Calculated properties

Calculations on a P atom occupying a Te lattice site (next to 3 Pd) in HfPdTe4 [P-3m1] (1-in-16 replacement) with r2SCAN+rVV10 yield a mean density of states in a window of roughly ±0.4 eV centred on EF of 0.306 states/eV per atom.

Calculations on a Hf atom occupying a Zr lattice site in ZrMoSi4C6 [Pmm2] (1-in-4 replacement) with LDA (remark: doubtful: it includes the strain energy of another functional's geometry) yield an energy of substitution of -0.21 eV.

With r2SCAN, we obtain for neutral antisite Hg on the Tl sublattice in HgTl2F2 [I4/mmm] (25-atom cell, chemical potentials of the pure elements) an energy of formation of 1.81 eV.

Calculations on Fe5SbAs3 [Imm2] with PET-OMat-S (machine-learned potential) yield a Hill-averaged shear modulus GH of 54.44 GPa, a VRH Young's modulus of 136.7 GPa, a frequency of the highest optical mode at Γ in the computed cell of 285.4 cm^-1, a Fe5Sb4–Fe5As4 mixing energy (Imm2 endmembers as reference) of 40.44 meV atom⁻¹, a polycrystalline Poisson's ratio ν (Hill average) of 0.256 and a polycrystalline longitudinal sound velocity of 4.574 km s⁻¹.

With HSE06, we obtain for Sn substituting for Tl in PdAgTl2Cl6 [Fm-3m] (1 in 8) a mean density of states in a window of roughly ±0.4 eV centred on EF of 0.236 states/eV per atom.

With HSE06, we obtain for RhCoPt2(11-20) [R-3m] (t_film = 8.1 Å) a calculated energy band gap of 0.00 eV.

With LDA, we obtain for a neutral In vacancy defect (site 4 of 7) in In7GaSe6S2 [P1] (32-atom cell, chemical potentials of the pure elements) (remark: doubtful: it includes the strain energy of another functional's geometry) an energy of formation of 2.41 eV.

Calculations on a Bi atom occupying a Mg lattice site (site 1 of 3) in wadsleyite (magnesium orthosilicate) (1-in-8 replacement) with r2SCAN yield a calculated widest DOS gap near the Fermi level EF of 1.964 eV and a calculated highest occupied to lowest unoccupied eigenvalue gap of 1.155 eV. Experimentally, undoped Mg2SiO4 (forsterite, Pnma) has a band gap of 8.7 eV (300 K, normal-incidence specular reflectance).

With HSE06, we obtain for a slab cut parallel to the (11-20) plane of Au2InSn (thickness ≈ 8 Å, indices referred to the ordered cell, Bi substituted for the outermost In) a calculated energy band gap of 0.00 eV.

With HSE06, we obtain for Sc2SbBi(010) [Pbcm] (t_film = 3.6 Å) a calculated energy band gap of 0.76 eV.

Calculations on a neutral Al vacancy defect (next to 3 Al, 12 Fe and 1 Nb) in NbFe8Al3 [P3m1] (36-atom cell, chemical potentials of the pure elements) with SevenNet-l3i5 (machine-learned potential) yield an energy of formation of 2.82 eV.

With WC, we obtain for YSnSbO6 [P-31m] (remark: doubtful: it includes the strain energy of another functional's geometry) an E_f of -2.09 eV atom⁻¹.